Simulation summary

Task: estimate the HSE12s+SOC result for the (110) facet of L21 TiNi2Sn (8.5 Å thick film).
Answer: workfunction 4.4 eV

Q: What does r2SCAN give for a thin (100)-oriented layer of Zr2ZnIn (t_film ≈ 11 Å, surface ∥ parent {110}_tet, Ga replacing the outermost In)?
A: The workfunction is 3.8 eV.

Q: What does r2SCAN give for the (11-20) facet of rhombohedral Sc4NiCu2Ga (space group R-3m) (4.5 Å thick film)?
A: The workfunction is 3.5 eV.

Q: What does HSE12+SOC give for the (010) facet of monoclinic MoIr5 (space group C2/m) (3.8 Å thick film)?
A: The workfunction is 5.2 eV.

Task: estimate the r²SCAN+SOC result for the (010) facet of monoclinic Sc5ZrP6 (space group C2/m) (16.7 Å thick film).
Answer: workfunction 3.9 eV

Q: What does HSE06 give for the (10-10) surface of Ni2Zn2Ge (space group P-3m1) (13.6 Å film)?
A: The workfunction is 4.3 eV.

Task: estimate the PBEsol result for the (100) facet of tetragonal Ta3Si (space group I-4) (10.2 Å thick film).
Answer: workfunction 4.2 eV

Q: What does optPBE-vdW give for the (10-10) facet of trigonal Ti2NbRu6Al3 (space group P-3m1) (11.1 Å thick film)?
A: The workfunction is 4.4 eV.

Task: estimate the HSE12s result for the (110) facet of tetragonal Zr2TiNb2N5 (space group I4mm) (4.4 Å thick film).
Answer: workfunction 2.7 eV

Task: estimate the r2SCAN result for the (100) facet of tetragonal SrAg2GeSi (space group I4mm) (8.7 Å thick film).
Answer: workfunction 3.7 eV

Q: What does PBEsol give for the (100) facet of tetragonal HfCo2Al5 (space group I4/mmm) (3.9 Å thick film)?
A: The workfunction is 4.4 eV.

Task: estimate the PBEsol result for the (10-10) facet of hexagonal HfNiGa (space group P-62m) (17.6 Å thick film).
Answer: workfunction 4.1 eV

Q: What does TASK give for the (11-20) facet of hexagonal MgAlB4 (space group P6/mmm) (9.1 Å thick film)?
A: The workfunction is 4.3 eV.

Q: What does PBEsol give for the (110) facet of tetragonal ScVFe2 (space group P4/mmm) (6.2 Å thick film) (remark: doubtful)?
A: The workfunction is 4.1 eV.

Q: What does r2SCAN give for the (001) surface of RuNi5 (space group Pmmn) (10.0 Å film)?
A: The workfunction is 4.2 eV.

Q: What does r2SCAN give for a (110) film of W2PtPd3 (about 9 Å thick (on the ordered crystal's own axes), with Ni for the outermost Pd)?
A: The workfunction is 5.1 eV.

Task: estimate the PBEsol result for the (010) surface of InAlBP3 (space group Imm2) (5.5 Å film) (remark: doubtful).
Answer: workfunction 5.0 eV

Task: estimate the PBEsol result for a thin (101)-oriented layer of Sc2Sb (~7 Å thick, outermost Sc replaced by Y).
Answer: workfunction 3.0 eV

Q: What does OFR2 give for a thin (101)-oriented layer of Nb2Co (thickness t ≈ 10 Å)?
A: The workfunction is 4.1 eV.

Q: What does HISS give for the (110) facet of tetragonal CaLa4Ag5 (space group P4/mmm) (7.8 Å thick film)?
A: The workfunction is 2.9 eV.

Task: estimate the r²SCAN+rVV10 result for the (11-20) facet of trigonal CoPt2Ni2Si4 (space group P3m1) (7.8 Å thick film).
Answer: workfunction 5.0 eV

Task: estimate the r2SCAN result for the (110) facet of tetragonal MgW4Ir5 (space group P4/mmm) (7.9 Å thick film).
Answer: workfunction 4.9 eV

Task: estimate the PBEsol result for the (001) facet of orthorhombic Sc2SbS (space group Pnma) (13.1 Å thick film).
Answer: workfunction 2.4 eV

Task: estimate the BLYP result for the (110) surface of V3Ni2 (space group I4/mmm) (7.0 Å film).
Answer: workfunction 3.5 eV

Task: estimate the PBEsol result for the (100) facet of tetragonal TaCu (space group P4/nmm) (11.1 Å thick film).
Answer: workfunction 4.3 eV

Task: estimate the r²SCAN+SOC result for the (110) facet of tetragonal Nb5Pd4Au (space group P4/mmm) (7.9 Å thick film).
Answer: workfunction 4.2 eV

Task: estimate the PBEsol result for the (101) facet of tetragonal Y5Zn (space group P4/mmm) (10.2 Å thick film).
Answer: workfunction 3.1 eV

Q: What does SCAN+rVV10 give for a thin (10-11)-oriented layer of MgSnP (roughly 8 angstroms thick, using the ordered phase's crystallographic axes, outermost tin atoms replaced by lead)?
A: The workfunction is 4.1 eV.

Q: What does PBEsol give for the (100) facet of tetragonal Ta4CoSi (space group I422) (6.1 Å thick film)?
A: The workfunction is 3.7 eV.

Task: estimate the r2SCAN result for the (10-10) facet of trigonal Mg6PtAg2 (space group P-3m1) (8.1 Å thick film) (remark: doubtful: the cells may differ in a second way, such as a distortion that only some of them made, so their differences needn't come from the stated change).
Answer: workfunction 3.8 eV

Task: estimate the vdW-DF2 result for a (001) film of LaZn2In (about 8 Å thick (on the ordered crystal's own axes), with Cd for the outermost In).
Answer: workfunction 3.4 eV

Q: What does r2SCAN give for the (110) facet of tetragonal Ca2LaCu (space group P4mm) (5.1 Å thick film)?
A: The workfunction is 2.8 eV.